At the r2SCAN+rVV10 level, Mn<sub>2</sub>CoB<sub>2</sub> in P4/mbm shows a largest atomic moment of 2.76 μB, a magnetisation of 1.79 T, a size of the spin polarisation at Fermi level of 52 % and a lead of parallel spins over the best other order of 93 meV per magnetic atom.
At the r2SCAN+rVV10 level, a neutral Te monovacancy (VTe) in AgCuInGaTe<sub>4</sub> in I-4 (Te-rich) shows a formation energy of 2.34 eV.
According to r2SCAN+rVV10, Er<sub>2</sub>TeS in R3m has a density of 8.69 g/cm³, an energy above competing phases of -25 meV/atom and a states at Fermi level of 0.09 per eV per atom.
According to r2SCAN+rVV10, HoCuSeS in P3m1 (remark: 4f moments left out) has a net magnetic moment of 0.00 μB per atom.
According to r2SCAN meta-GGA, Nb<sub>3</sub>AsTe<sub>3</sub> in P6<sub>3</sub>/m has an elongation of the equilibrium shape of 1, a flatness of the equilibrium shape of 1.01, a share of the equilibrium shape on its main form of face of 78 %, a mean surface energy of the equilibrium shape of 0.67 J/m², a formation energy of a 5 nm particle of -0.504 eV per atom and a sphericity of the equilibrium shape of 0.93.
According to r2SCAN meta-GGA, Ni<sub>2</sub>GaS<sub>3</sub>(010) surface in Pnma has a work function of 5.47 eV.
At the G0W0 with the Bethe-Salpeter equation (from r2SCAN) level, Y<sub>2</sub>Si<sub>3</sub>O<sub>3</sub>N<sub>4</sub> in P2<sub>1</sub> shows an energy of the lowest direct exciton by G0W0 and the Bethe-Salpeter equation of 5.21 eV and a theoretical binding energy of the exciton that the optical gap counts of 0.66 eV.
At the r2SCAN meta-GGA level, α-Sb<sub>2</sub>Te<sub>3</sub> (spin polarization neglected) shows a density of 6.08 g/cm³ and a cohesive energy of 2.51 eV/atom. When Sb2Te3 (R-3m) is measured, the density is 6.57 g/cm³ and the cohesive energy is 2.53 eV per atom (heats of formation).